Simulation summary

[PBEsol] w-GaN:B with B at 16.7% of cation sites, stress-free, one quasi-random Ga40B8N48 cell, single domain (remark: the same calculation in r2SCAN+rVV10 missed its lab check): d31 = -0.7 pm/V, d15 = -2.3 pm/V
[r2SCAN] Sr-doped ferroelectric ZrO2 (Pca21, 6.25% cation substitution, 3.12% of O sites vacant for charge compensation) with dopants filling adjacent (001) cation planes one after another, stress-free, Zr30Sr2O62 cell, single domain, axis 1 the long one and 3 along the polarization as counted from fluorite (remark: not checked against measurements): d31 = -0.4 pm/V, d32 = -6.6 pm/V, d15 = -2.8 pm/V, d24 = 8.9 pm/V
[r2SCAN] W-doped polar orthorhombic (Pca2_1) Hf0.5Zr0.5O2 with W on 12.5% of the cation sites and compensating vacancies on 6.25% of the cation sites, stress-free, one quasi-random Zr14Hf12W4O64 cell, single domain, axis 1 the long one and 3 along the polarization as counted from fluorite (remark: not checked against measurements; the polar phase is strongly distorted; uncertain, as one strain is very soft): d31 = -11.0 pm/V, d32 = 1.2 pm/V, d15 = -16.0 pm/V, d24 = 3.1 pm/V
[PBEsol] w-GaN:Sb with Sb at 4.17% of cation sites, stress-free, one quasi-random Ga46Sb2N48 cell, single domain (remark: the same calculation in r2SCAN+rVV10 missed its lab check): d31 = -1.0 pm/V, d15 = -2.8 pm/V
[r2SCAN] Pca2₁ Hf0.5Zr0.5O2 with 12.5% Y on cation sites, compensated by vacancies on 3.12% of O sites, stress-free, one quasi-random Hf14Zr14Y4O62 cell, single domain, axis 1 the long one and 3 along the polarization as counted from fluorite (remark: not checked against measurements): d31 = 1.5 pm/V, d32 = -3.2 pm/V, d15 = 3.1 pm/V, d24 = 9.8 pm/V